Ta2Co (I4/mcm, tetragonal), uniaxial strain ε = -1.5% along [110] | r²SCAN | mean transverse normal strain: 0.589 %
CaSnS3 (Pm-3m, cubic), at 12 GPa | GGA-PBEsol | Hill-averaged Poisson ratio: 0.349 | longitudinal sound velocity vl (polycrystalline): 6.455 km s⁻¹ | transverse acoustic velocity vT in polycrystalline form: 3.111 km s⁻¹ | θD^el: 376.5 K
Pb2CaB6O12 (R-3, rhombohedral) | revM11 | computed lowest direct band-gap energy E_dir: 10.89 eV
Ta3VCo2 (Fmm2, orthorhombic), uniaxial strain ε = +1% along [001] | optB88-vdW | N(E) within ~0.2 eV of EF: 0.922 states/eV per atom
Sc5Pt4Li (P4/mmm, tetragonal), -0.8% isotropic strain within the (001) plane | GGA-PBEsol | V/N: 17.6 A^3/atom
ordered Mg0.25Zn0.75O (Pmc21, orthorhombic), +1.5% shear deformation between [010] and [001] | r2SCAN+D4 | hole effective mass mh* harmonically averaged over directions: 0.881 m0 | strain energy: 0.366 meV per atom | shear stress: 0.653 GPa
Mo3Sb (Pm-3n, cubic), +1% isotropic strain within the (001) plane | PET-MAD-S 1.6 (machine-learned potential) | V/N: 16.8 A^3/atom
Zn2GaIn (Pmma) | HISS | computed band gap: 0.00 eV
MgV3N (Pm-3m), on the lattice of MgTi3N | PET-OMat-S (machine-learned potential) | arithmetic mean of the Voigt and Reuss shear moduli: 13.41 GPa | VRH Young's modulus: 39.00 GPa | elastic tensor component C11: 147.2 GPa | elastic tensor component C12: 140.6 GPa | elastic tensor component C44: 30.68 GPa | Hill-averaged Poisson ratio: 0.455
PtSi4 (Ccce, orthorhombic), at 7.5 GPa | GGA-PBEsol | computed band gap: 0.00 eV
In2Al2P3Sb (R3m, rhombohedral), -1% isotropic strain within the (11-20) plane | r²SCAN | V/N: 24.7 A^3/atom
Mo2N (P-31m, trigonal) | OFR2 | N(E) within ~0.2 eV of EF: 0.648 states/eV per atom
SiSe2 (P21/c, monoclinic) | HSE | computed band gap: 3.23 eV; vs measured: SiSe2 (phase not stated): band gap = 2.4 eV
La3Ta2N5O2 (I4/mmm, tetragonal) | MACE-MPA-0 (machine-learned potential) | V/N: 14.4 A^3/atom
CaAuAs (P-6m2) | r²SCAN | N(E) within ~0.2 eV of EF: 0.232 states/eV per atom | Fermi velocity averaged over the Fermi surface: 4.460 10⁵ m/s
Ni5Si (Pmmn, orthorhombic), spins antiparallel between neighbouring (100) planes | MS-PBEl | N(E) within ~0.4 eV of EF: 1.103 states/eV per atom | maximum spin magnetic moment on a single atom: 0.125 Bohr magnetons